Relaxed structures from a DFT study of Ta on Hf's site next to interstitial H in HfO2 (Pca21)

They can include metastable forms and reference structures, such as a clean host or a free molecule. Learned potentials proposed many of the starting structures, and made any amorphous part.

A periodic cell (HHf47O96Ta, charge +2), relaxed in HSE06:
145
Lattice="-5.245 -10.0681 5.0615 -5.245 5.0341 -10.1229 5.245 -5.0341 -10.1229" pbc="T T T"
Hf -0.162 -1.178 -17.71
O -1.401 0.184 -16.472
O -1.414 -4.85 -16.446
O -0.702 -2.172 -15.916
Hf -2.451 -6.203 -15.163
Hf 0.165 -3.859 -15.182
Hf -2.449 -1.17 -15.183
O -3.834 -5.225 -13.9
O -1.213 -4.855 -13.921
O -3.843 -0.189 -13.921
O -1.219 0.193 -13.928
O -4.569 -7.92 -13.451
O -1.92 -7.209 -13.369
O -4.536 -2.857 -13.361
O 0.713 -2.853 -13.376
O -1.912 -2.173 -13.378
Hf -2.791 1.17 -12.658
Hf -2.771 -8.902 -12.648
Hf -5.414 -6.204 -12.639
Hf -0.169 -6.206 -12.646
Hf -2.786 -3.854 -12.637
Hf 2.419 -3.842 -12.646
Hf -0.177 -1.167 -12.647
O -4.016 -10.263 -11.402
O -1.403 -9.89 -11.378
O -4.031 -5.22 -11.38
O 1.234 -5.219 -11.393
O -1.401 -4.846 -11.386
O 3.887 -4.771 -11.367
O -4.031 -0.178 -11.388
O -1.412 0.192 -11.389
O -3.342 -7.886 -10.878
O -3.35 2.199 -10.865
O -5.953 -7.214 -10.848
O -0.709 -7.204 -10.844
O -3.334 -2.86 -10.837
O 1.92 -2.855 -10.839
O -5.965 -2.166 -10.83
O -0.707 -2.171 -10.838
Hf -2.453 -11.254 -10.11
Hf -5.071 -8.904 -10.131
Hf 0.173 -8.875 -10.128
Hf -2.457 -6.207 -10.117
Hf 2.802 -6.196 -10.128
Hf -5.071 -3.856 -10.115
Hf 0.166 -3.863 -10.116
Hf -2.458 -1.173 -10.121
Hf -5.081 1.172 -10.123
O -3.84 -10.259 -8.86
O -1.242 -9.83 -8.853
O 1.434 -5.214 -8.859
O -1.208 -4.848 -8.856
O 4.101 -4.807 -8.901
O -3.855 -0.186 -8.863
O -6.484 0.185 -8.857
O -1.225 0.183 -8.854
O -3.836 -5.222 -8.85
O -6.446 -4.848 -8.836
O -1.883 -12.218 -8.26
O -4.537 -7.9 -8.324
O 0.707 -7.909 -8.306
O -7.16 -7.2 -8.304
O -1.924 -7.199 -8.306
O 3.33 -7.181 -8.317
O -4.561 -2.862 -8.301
O 0.704 -2.867 -8.315
O -7.235 -2.177 -8.294
O -1.93 -2.175 -8.308
O -4.531 2.181 -8.325
Hf -0.205 -11.085 -7.572
Hf -2.818 -8.877 -7.582
Hf 2.456 -8.877 -7.583
Hf -5.401 -6.224 -7.579
Hf -0.173 -6.211 -7.587
Hf -7.956 -3.902 -7.559
Hf -2.8 -3.863 -7.583
Hf 2.448 -3.849 -7.574
Hf -5.432 -1.176 -7.585
Hf -0.185 -1.202 -7.603
Hf -2.807 1.164 -7.592
O -4.035 -10.253 -6.322
O 1.211 -10.253 -6.3
O -1.41 -9.915 -6.31
O -4.038 -5.217 -6.315
O 1.214 -5.224 -6.329
O -9.34 -5.144 -6.304
O -6.667 -4.878 -6.305
O -1.411 -4.847 -6.326
O -4.039 -0.194 -6.333
O -1.404 0.186 -6.328
O -3.333 -7.895 -5.774
O 1.922 -7.896 -5.779
O -5.946 -7.214 -5.767
O -0.71 -7.213 -5.78
O -3.333 -2.857 -5.768
O 1.916 -2.867 -5.779
O -5.985 -2.2 -5.798
O -0.709 -2.165 -5.775
O -3.322 2.163 -5.775
O -0.649 -12.324 -5.728
O -8.6 -2.908 -5.714
Hf -2.454 -6.206 -5.053
Hf 0.166 -3.867 -5.065
Hf -2.461 -1.182 -5.054
Ta 0.19 -13.917 -5.049
Hf -2.478 -11.251 -5.025
Hf -5.078 -8.903 -5.047
Hf 0.182 -8.867 -5.02
Hf -7.681 -6.245 -5.024
Hf -5.071 -3.859 -5.039
O -3.834 -10.259 -3.799
O -1.212 -9.882 -3.785
O -9.086 -5.191 -3.827
O -3.836 -5.227 -3.783
O -6.451 -4.853 -3.78
O -1.219 -4.835 -3.791
O -3.834 -0.181 -3.799
O -1.179 0.232 -3.778
O 0.712 -2.854 -3.267
O -1.925 -12.23 -3.234
O -4.543 -7.916 -3.217
O -7.162 -7.207 -3.238
O -1.915 -7.204 -3.243
O -4.534 -2.858 -3.247
O -1.92 -2.141 -3.235
Hf -2.777 -8.893 -2.525
Hf -5.402 -6.212 -2.512
Hf -0.17 -6.197 -2.522
Hf -2.789 -3.856 -2.525
Hf -0.17 -1.204 -2.528
O -4.021 -10.287 -1.288
O -1.404 -9.883 -1.253
O -4.017 -5.216 -1.256
O -1.402 -4.834 -1.263
O -3.345 -7.911 -0.685
O -5.942 -7.213 -0.696
O -3.324 -2.853 -0.71
O -0.708 -2.156 -0.729
Hf -5.084 -8.954 -0.109
Hf -2.444 -11.255 0.013
Hf -2.454 -6.203 -0.005
O -3.823 -10.214 1.274
O -3.879 -5.258 1.286
O -4.627 -7.931 1.913
H -5.353 -8.485 2.239

A periodic cell (HHf47O96Ta), relaxed in HSE06:
145
Lattice="-5.245 -10.0681 5.0615 -5.245 5.0341 -10.1229 5.245 -5.0341 -10.1229" pbc="T T T"
Hf -0.157 -1.15 -17.731
O -1.404 0.191 -16.476
O -1.403 -4.836 -16.43
O -0.703 -2.162 -15.911
Hf 0.171 -3.848 -15.18
Hf -2.448 -1.167 -15.183
Hf -2.435 -6.19 -15.149
O -3.825 -5.207 -13.909
O -1.208 -4.848 -13.912
O -3.835 -0.187 -13.912
O -1.211 0.185 -13.93
O -4.552 -7.888 -13.473
O -4.545 -2.86 -13.364
O 0.724 -2.857 -13.37
O -1.91 -2.175 -13.378
O -1.915 -7.193 -13.348
Hf -2.803 -8.885 -12.672
Hf -5.409 -6.226 -12.658
Hf -0.17 -1.174 -12.651
Hf -0.16 -6.211 -12.642
Hf 2.454 -3.86 -12.65
Hf -2.796 -3.849 -12.636
Hf -2.799 1.172 -12.638
O -4.027 -10.251 -11.397
O -1.422 -9.864 -11.387
O -4.037 -5.222 -11.386
O 1.218 -5.217 -11.383
O 3.834 -4.874 -11.355
O -1.408 -4.84 -11.383
O -4.045 -0.208 -11.383
O -1.406 0.172 -11.398
O -3.352 -7.876 -10.881
O -5.962 -7.208 -10.842
O -0.708 -7.191 -10.832
O -3.334 -2.863 -10.833
O 1.93 -2.866 -10.838
O -5.972 -2.182 -10.812
O -0.704 -2.175 -10.843
O -3.3 2.099 -10.799
Hf -2.446 -11.239 -10.126
Hf -5.072 -8.888 -10.118
Hf 0.171 -8.876 -10.114
Hf -2.457 -6.204 -10.124
Hf 2.786 -6.22 -10.107
Hf -5.09 -3.868 -10.113
Hf 0.17 -3.859 -10.115
Hf -2.457 -1.175 -10.116
Hf -5.085 1.154 -10.11
O -3.823 -10.252 -8.862
O -1.196 -9.889 -8.853
O -3.843 -5.226 -8.854
O 1.424 -5.206 -8.851
O -6.482 -4.851 -8.863
O -1.216 -4.845 -8.853
O 4.086 -4.804 -8.926
O -1.218 0.187 -8.86
O -3.839 -0.199 -8.845
O -6.456 0.175 -8.831
O -1.877 -12.247 -8.287
O -4.537 -7.895 -8.317
O 0.718 -7.864 -8.305
O -7.171 -7.208 -8.308
O -1.916 -7.214 -8.322
O 3.335 -7.175 -8.304
O -4.541 -2.872 -8.301
O 0.698 -2.862 -8.307
O -1.919 -2.174 -8.309
O -4.542 2.18 -8.31
O -7.154 -2.194 -8.25
Hf -0.154 -11.226 -7.604
Hf -2.791 -8.891 -7.58
Hf 2.472 -8.871 -7.573
Hf -5.428 -6.195 -7.595
Hf -0.172 -6.201 -7.583
Hf -2.798 -3.86 -7.584
Hf 2.451 -3.841 -7.581
Hf -5.413 -1.185 -7.572
Hf -0.178 -1.178 -7.584
Hf -2.8 1.172 -7.586
Hf -8.128 -3.848 -7.531
O -4.027 -10.262 -6.331
O 1.229 -10.288 -6.313
O -1.399 -9.906 -6.324
O -4.032 -5.227 -6.322
O 1.214 -5.222 -6.32
O -6.655 -4.84 -6.334
O -1.41 -4.844 -6.314
O -4.032 -0.181 -6.316
O -1.414 0.182 -6.331
O -9.219 -5.416 -6.22
O -3.322 -7.905 -5.783
O 1.918 -7.9 -5.766
O -5.944 -7.217 -5.796
O -0.708 -7.216 -5.791
O -3.332 -2.856 -5.781
O 1.914 -2.865 -5.769
O -0.707 -2.172 -5.772
O -3.329 2.175 -5.772
O -0.677 -12.269 -5.687
O -8.536 -2.934 -5.671
O -5.95 -2.161 -5.748
Ta 0.211 -13.966 -5.173
Hf -5.075 -8.903 -5.064
Hf 0.175 -8.894 -5.05
Hf -2.452 -6.212 -5.055
Hf -5.077 -3.863 -5.055
Hf -2.452 -1.174 -5.052
Hf -2.451 -11.253 -5.043
Hf -7.671 -6.249 -5.046
Hf 0.171 -3.862 -5.044
O -3.842 -10.267 -3.803
O -1.2 -9.892 -3.799
O -9.096 -5.185 -3.819
O -3.829 -5.222 -3.787
O -6.457 -4.852 -3.795
O -1.213 -4.847 -3.777
O -3.833 -0.186 -3.789
O -1.209 0.218 -3.788
O -4.545 -7.897 -3.277
O -1.908 -7.223 -3.275
O -1.942 -12.215 -3.213
O -7.17 -7.203 -3.23
O -4.539 -2.866 -3.243
O 0.707 -2.853 -3.239
O -1.915 -2.166 -3.244
Hf -2.786 -8.905 -2.552
Hf -5.41 -6.209 -2.524
Hf -0.191 -6.219 -2.502
Hf -2.789 -3.867 -2.509
Hf -0.179 -1.17 -2.521
O -4.029 -10.268 -1.259
O -1.412 -9.886 -1.271
O -4.055 -5.222 -1.244
O -1.447 -4.884 -1.236
O -3.326 -7.894 -0.821
O -5.978 -7.211 -0.756
O -3.341 -2.853 -0.726
O -0.724 -2.209 -0.726
Hf -2.456 -11.232 0.011
Hf -5.068 -8.875 -0.032
Hf -2.506 -6.26 0.062
O -3.873 -10.218 1.302
O -3.818 -5.137 1.282
O -4.396 -7.664 1.526
H -4.932 -8.735 3.195

A periodic cell (HHf47O96Ta, charge -1, net moment 1 μB), relaxed in HSE06:
145
Lattice="-5.245 -10.0681 5.0615 -5.245 5.0341 -10.1229 5.245 -5.0341 -10.1229" pbc="T T T"
Hf -0.167 -1.162 -17.728
O -1.41 -4.856 -16.435
O -1.394 0.205 -16.429
O -0.675 -2.153 -15.86
O -3.322 -2.892 -15.836
Hf -2.452 -6.221 -15.168
Hf 0.182 -3.853 -15.183
Hf -2.434 -1.176 -15.188
O -3.839 -5.233 -13.906
O -1.215 -4.836 -13.916
O -3.822 -0.194 -13.921
O -1.217 0.193 -13.903
O -4.543 -7.895 -13.367
O -1.916 -7.212 -13.377
O 0.722 -2.858 -13.377
O -1.92 -2.168 -13.359
O -4.553 -2.877 -13.348
Hf -0.165 -6.192 -12.652
Hf -2.799 -3.861 -12.651
Hf -2.809 1.176 -12.653
Hf -2.785 -8.884 -12.632
Hf -5.422 -6.217 -12.641
Hf 2.442 -3.892 -12.627
Hf -0.173 -1.186 -12.643
O 1.148 -5.15 -11.475
O -4.023 -10.259 -11.389
O -1.412 -9.874 -11.375
O -4.041 -5.223 -11.376
O 3.868 -4.954 -11.358
O -1.443 -4.852 -11.381
O -4.067 -0.144 -11.388
O -1.43 0.193 -11.384
O -3.334 -7.895 -10.837
O -5.94 -7.198 -10.819
O -0.716 -7.199 -10.839
O -3.34 -2.851 -10.848
O 1.931 -2.862 -10.84
O -5.961 -2.202 -10.816
O -0.701 -2.179 -10.842
O -3.398 2.214 -10.819
Hf -2.455 -11.248 -10.109
Hf -5.08 -8.905 -10.116
Hf 0.155 -8.871 -10.087
Hf -2.459 -6.208 -10.113
Hf -5.08 -3.867 -10.112
Hf 0.188 -3.899 -10.139
Hf -2.458 -1.176 -10.123
Hf -5.115 1.217 -10.103
Ta 3.074 -6.354 -9.974
H -5.646 3.528 -9.587
O -3.84 -10.251 -8.854
O 1.429 -5.295 -8.912
O -1.21 -4.847 -8.854
O -3.853 -0.196 -8.879
O -1.215 0.189 -8.869
O -1.228 -9.881 -8.846
O -3.835 -5.225 -8.838
O -6.461 -4.846 -8.846
O 3.968 -4.721 -8.797
O -6.494 0.224 -8.836
O -1.922 -12.242 -8.294
O -4.54 -7.892 -8.3
O -7.159 -7.2 -8.296
O -1.915 -7.209 -8.313
O -4.543 -2.862 -8.311
O 0.711 -2.881 -8.335
O -7.164 -2.17 -8.284
O -1.923 -2.166 -8.319
O 0.669 -7.945 -8.24
O -4.555 2.111 -8.228
O 3.23 -7.118 -8.073
Hf -0.186 -11.255 -7.584
Hf -2.798 -8.889 -7.578
Hf -5.415 -6.202 -7.578
Hf -0.158 -6.211 -7.599
Hf -8.041 -3.87 -7.581
Hf -2.792 -3.857 -7.586
Hf 2.433 -3.882 -7.615
Hf -5.418 -1.17 -7.591
Hf -0.158 -1.184 -7.613
Hf -2.789 1.183 -7.605
Hf 2.42 -8.92 -7.539
O -4.03 -0.179 -6.355
O -1.385 0.209 -6.351
O 1.206 -10.268 -6.307
O -4.041 -10.247 -6.323
O -1.415 -9.891 -6.314
O -9.289 -5.253 -6.344
O -4.034 -5.218 -6.298
O 1.218 -5.224 -6.339
O -6.65 -4.837 -6.313
O -1.411 -4.844 -6.316
O -0.708 -12.27 -5.777
O -3.328 -7.88 -5.772
O -5.97 -7.212 -5.783
O -0.7 -7.197 -5.767
O -8.578 -2.878 -5.774
O 1.922 -2.864 -5.801
O -3.339 -2.842 -5.819
O -5.937 -2.166 -5.758
O -0.696 -2.173 -5.839
O -3.298 2.158 -5.771
Hf 0.17 -13.956 -5.053
Hf -5.075 -8.885 -5.057
Hf -7.684 -6.195 -5.051
Hf 0.175 -3.855 -5.071
Hf -2.46 -1.15 -5.129
Hf -2.451 -11.255 -5.046
Hf 0.159 -8.885 -5.041
Hf -2.448 -6.188 -5.026
Hf -5.034 -3.841 -5.012
O -3.84 -10.247 -3.805
O -1.214 -9.879 -3.787
O -9.056 -5.195 -3.79
O -6.43 -4.842 -3.782
O -1.172 -4.831 -3.76
O -3.829 -0.184 -3.837
O -1.223 0.22 -3.808
O -3.779 -5.175 -3.75
O -1.919 -2.161 -3.439
O -4.537 -7.876 -3.256
O -1.909 -7.218 -3.252
O 0.76 -2.826 -3.338
O -1.939 -12.205 -3.22
O -7.158 -7.191 -3.246
O -4.499 -2.844 -3.196
Hf -0.188 -1.173 -2.615
Hf -2.79 -8.9 -2.532
Hf -5.379 -6.172 -2.507
Hf -0.177 -6.219 -2.503
Hf -2.679 -3.739 -2.421
O -4.032 -10.255 -1.28
O -1.42 -9.884 -1.256
O -4.041 -5.157 -1.23
O -1.453 -4.966 -1.236
O -0.932 -2.517 -1.214
O -3.342 -7.886 -0.742
O -5.934 -7.182 -0.708
O -3.331 -2.788 -0.593
Hf -2.456 -11.261 0.001
Hf -5.074 -8.885 -0.014
Hf -2.483 -6.226 0.03
O -3.832 -10.238 1.239
O -3.859 -5.24 1.293
O -4.533 -7.896 1.806

A periodic cell (HHf47O96Ta, charge +2), relaxed in DD-r2SCAN (21.2% exact exchange):
145
Lattice="-5.2256 -10.0338 5.043 -5.2256 5.0169 -10.086 5.2256 -5.0169 -10.086" pbc="T T T"
Hf -0.159 -1.172 -17.647
O -1.399 -4.827 -16.389
O -1.386 0.19 -16.414
O -0.691 -2.157 -15.848
Hf -2.441 -6.179 -15.111
Hf 0.166 -3.848 -15.13
Hf -2.439 -1.164 -15.129
O -3.826 -5.212 -13.853
O -1.214 -4.832 -13.873
O -3.834 -0.194 -13.873
O -1.22 0.198 -13.88
O -4.555 -7.899 -13.391
O -1.917 -7.176 -13.311
O -4.524 -2.855 -13.302
O 0.706 -2.85 -13.318
O -1.909 -2.157 -13.319
Hf -2.759 -8.872 -12.604
Hf -5.391 -6.181 -12.596
Hf -0.166 -6.183 -12.603
Hf -2.773 -3.843 -12.594
Hf 2.412 -3.832 -12.603
Hf -0.174 -1.16 -12.603
Hf -2.778 1.164 -12.614
O -3.992 -10.234 -11.363
O 1.24 -5.208 -11.354
O -1.389 -9.85 -11.339
O -4.006 -5.208 -11.341
O -1.386 -4.823 -11.347
O 3.885 -4.747 -11.33
O -4.006 -0.183 -11.35
O -1.397 0.198 -11.35
O -3.322 -7.866 -10.828
O -5.923 -7.182 -10.798
O -0.697 -7.171 -10.795
O -3.313 -2.858 -10.788
O 1.921 -2.854 -10.79
O -5.934 -2.15 -10.78
O -0.695 -2.156 -10.787
O -3.33 2.184 -10.816
Hf -2.443 -11.213 -10.076
Hf -5.051 -8.875 -10.095
Hf 0.174 -8.847 -10.094
Hf -2.446 -6.183 -10.082
Hf 2.792 -6.173 -10.094
Hf 0.166 -3.851 -10.081
Hf -5.05 -3.844 -10.081
Hf -2.447 -1.167 -10.086
Hf -5.061 1.167 -10.088
O 4.077 -4.785 -8.87
O -3.831 -10.23 -8.83
O -1.242 -9.793 -8.824
O -3.827 -5.209 -8.821
O 1.422 -5.203 -8.83
O -6.428 -4.826 -8.808
O -1.21 -4.825 -8.827
O -3.846 -0.19 -8.833
O -6.465 0.191 -8.827
O -1.226 0.189 -8.825
O -4.525 -7.88 -8.282
O 0.699 -7.889 -8.266
O -7.139 -7.167 -8.264
O -1.921 -7.167 -8.266
O 3.313 -7.149 -8.278
O -4.548 -2.86 -8.261
O 0.697 -2.865 -8.274
O -7.212 -2.161 -8.253
O -1.927 -2.159 -8.268
O -4.52 2.166 -8.284
O -1.879 -12.171 -8.221
Hf -2.805 -8.849 -7.555
Hf 2.45 -8.848 -7.558
Hf -5.378 -6.2 -7.554
Hf -0.169 -6.187 -7.562
Hf -2.787 -3.851 -7.558
Hf -5.408 -1.17 -7.56
Hf -0.181 -1.194 -7.577
Hf -2.794 1.159 -7.566
Hf -0.202 -11.047 -7.547
Hf -7.924 -3.889 -7.535
Hf 2.442 -3.838 -7.55
O -4.01 -10.224 -6.301
O 1.217 -10.223 -6.281
O -1.394 -9.873 -6.288
O -4.014 -5.204 -6.295
O 1.219 -5.212 -6.309
O -9.294 -5.132 -6.282
O -6.632 -4.854 -6.286
O -1.396 -4.825 -6.306
O -4.015 -0.199 -6.312
O -1.39 0.19 -6.309
O -5.955 -2.185 -5.768
O -0.64 -12.272 -5.698
O -3.313 -7.876 -5.742
O 1.923 -7.876 -5.748
O -5.917 -7.181 -5.735
O -0.7 -7.18 -5.749
O -8.563 -2.903 -5.684
O -3.313 -2.855 -5.737
O 1.917 -2.865 -5.748
O -0.698 -2.15 -5.744
O -3.301 2.149 -5.744
Ta 0.19 -13.872 -5.032
Hf -2.466 -11.21 -5.01
Hf -5.058 -8.874 -5.03
Hf 0.182 -8.839 -5.005
Hf -7.653 -6.219 -5.01
Hf -2.443 -6.182 -5.037
Hf 0.167 -3.855 -5.05
Hf -5.051 -3.848 -5.024
Hf -2.451 -1.175 -5.038
O -3.826 -10.23 -3.787
O -1.213 -9.844 -3.775
O -9.06 -5.179 -3.815
O -3.828 -5.215 -3.773
O -6.434 -4.829 -3.77
O -1.221 -4.812 -3.781
O -3.826 -0.186 -3.788
O -1.182 0.236 -3.768
O -1.921 -12.182 -3.213
O -4.532 -7.897 -3.194
O -7.141 -7.174 -3.217
O -1.913 -7.171 -3.221
O -4.522 -2.856 -3.225
O 0.705 -2.852 -3.246
O -1.918 -2.126 -3.212
Hf -2.765 -8.865 -2.518
Hf -5.381 -6.189 -2.506
Hf -0.167 -6.174 -2.515
Hf -2.777 -3.845 -2.519
Hf -0.166 -1.199 -2.521
O -3.997 -10.256 -1.284
O -1.39 -9.844 -1.252
O -3.994 -5.204 -1.255
O -1.388 -4.812 -1.262
O -3.323 -7.891 -0.673
O -5.912 -7.181 -0.683
O -3.303 -2.851 -0.697
O -0.697 -2.14 -0.717
Hf -5.064 -8.923 -0.108
Hf -2.435 -11.214 0.01
Hf -2.444 -6.18 -0.008
O -3.816 -10.184 1.268
O -3.869 -5.244 1.276
O -4.61 -7.908 1.913
H -5.334 -8.456 2.24

A periodic cell (HHf47O96Ta), relaxed in DD-r2SCAN (21.2% exact exchange):
145
Lattice="-5.2256 -10.0338 5.043 -5.2256 5.0169 -10.086 5.2256 -5.0169 -10.086" pbc="T T T"
Hf -0.155 -1.143 -17.669
O -1.389 -4.814 -16.373
O -1.389 0.198 -16.417
O -0.693 -2.146 -15.843
Hf -2.425 -6.168 -15.098
Hf 0.171 -3.836 -15.126
Hf -2.439 -1.16 -15.13
O -3.818 -5.194 -13.862
O -1.21 -4.823 -13.863
O -3.828 -0.191 -13.863
O -1.213 0.193 -13.881
O -4.538 -7.866 -13.412
O -1.913 -7.159 -13.29
O -4.533 -2.857 -13.305
O 0.717 -2.853 -13.311
O -1.907 -2.158 -13.319
Hf -2.791 -8.856 -12.628
Hf -5.387 -6.201 -12.614
Hf -0.159 -6.186 -12.599
Hf -2.784 -3.837 -12.593
Hf 2.447 -3.849 -12.604
Hf -0.167 -1.166 -12.608
Hf -2.786 1.167 -12.595
O -4.002 -10.221 -11.36
O -1.392 0.179 -11.359
O -1.407 -9.823 -11.347
O -4.014 -5.208 -11.348
O 1.22 -5.204 -11.344
O 3.823 -4.855 -11.315
O -1.395 -4.816 -11.344
O -4.021 -0.21 -11.344
O -3.332 -7.856 -10.831
O -5.931 -7.174 -10.792
O -0.698 -7.158 -10.783
O -3.315 -2.859 -10.784
O 1.93 -2.862 -10.788
O -5.942 -2.165 -10.763
O -0.694 -2.158 -10.794
O -3.282 2.089 -10.751
Hf -2.436 -11.198 -10.092
Hf -5.053 -8.858 -10.083
Hf 0.17 -8.847 -10.08
Hf -2.448 -6.18 -10.089
Hf 2.774 -6.197 -10.072
Hf -5.071 -3.854 -10.079
Hf 0.169 -3.846 -10.08
Hf -2.448 -1.168 -10.081
Hf -5.066 1.149 -10.075
O 4.061 -4.779 -8.893
O -3.815 -10.222 -8.832
O -1.196 -9.851 -8.822
O -3.836 -5.213 -8.825
O 1.41 -5.193 -8.822
O -6.467 -4.823 -8.831
O -1.219 -4.821 -8.824
O -3.831 -0.203 -8.815
O -6.438 0.182 -8.802
O -1.22 0.194 -8.831
O -4.526 -7.874 -8.276
O 0.71 -7.843 -8.265
O -7.15 -7.174 -8.268
O -1.914 -7.181 -8.282
O 3.317 -7.142 -8.264
O -4.529 -2.868 -8.261
O 0.691 -2.859 -8.267
O -1.916 -2.158 -8.269
O -4.531 2.166 -8.27
O -1.872 -12.2 -8.247
O -7.129 -2.177 -8.21
Hf -0.149 -11.187 -7.578
Hf -2.778 -8.862 -7.555
Hf -5.406 -6.171 -7.569
Hf -0.17 -6.176 -7.559
Hf -2.786 -3.848 -7.559
Hf 2.446 -3.83 -7.558
Hf -0.175 -1.171 -7.56
Hf -2.787 1.168 -7.561
Hf 2.465 -8.841 -7.548
Hf -8.09 -3.836 -7.51
Hf -5.39 -1.177 -7.547
O 1.233 -10.257 -6.293
O -4.003 -10.231 -6.311
O -1.385 -9.865 -6.304
O -4.008 -5.213 -6.302
O 1.22 -5.209 -6.3
O -6.621 -4.816 -6.313
O -1.396 -4.82 -6.295
O -4.008 -0.185 -6.296
O -1.401 0.188 -6.31
O -9.178 -5.394 -6.21
O -3.302 -7.884 -5.753
O -5.915 -7.183 -5.765
O -0.697 -7.182 -5.761
O -0.669 -12.215 -5.652
O 1.919 -7.88 -5.735
O -3.312 -2.853 -5.75
O 1.915 -2.862 -5.739
O -0.696 -2.156 -5.741
O -5.919 -2.146 -5.717
O -3.309 2.162 -5.741
O -8.497 -2.929 -5.644
Ta 0.209 -13.916 -5.155
Hf -2.442 -11.211 -5.027
Hf -5.056 -8.874 -5.049
Hf 0.174 -8.864 -5.035
Hf -7.642 -6.224 -5.03
Hf -2.442 -6.188 -5.039
Hf -5.057 -3.85 -5.039
Hf 0.171 -3.85 -5.03
Hf -2.442 -1.167 -5.036
O -3.835 -10.236 -3.793
O -1.202 -9.851 -3.788
O -9.07 -5.172 -3.811
O -3.821 -5.208 -3.776
O -6.44 -4.828 -3.784
O -1.214 -4.823 -3.767
O -3.825 -0.19 -3.778
O -1.208 0.224 -3.776
O -4.533 -7.876 -3.256
O -1.905 -7.19 -3.256
O -1.94 -12.164 -3.191
O -7.149 -7.169 -3.211
O -4.528 -2.863 -3.221
O 0.699 -2.85 -3.218
O -1.913 -2.151 -3.223
Hf -2.773 -8.875 -2.547
Hf -5.388 -6.185 -2.518
Hf -0.188 -6.194 -2.496
Hf -2.778 -3.855 -2.502
Hf -0.177 -1.166 -2.513
O -4.005 -10.238 -1.258
O -1.398 -9.845 -1.269
O -4.031 -5.209 -1.242
O -1.433 -4.86 -1.234
O -3.305 -7.873 -0.813
O -5.95 -7.179 -0.747
O -3.322 -2.849 -0.715
O -0.714 -2.193 -0.712
Hf -2.447 -11.191 0.008
Hf -5.047 -8.846 -0.036
Hf -2.497 -6.236 0.061
O -3.863 -10.186 1.292
O -3.809 -5.121 1.276
O -4.377 -7.639 1.52
H -4.919 -8.693 3.193
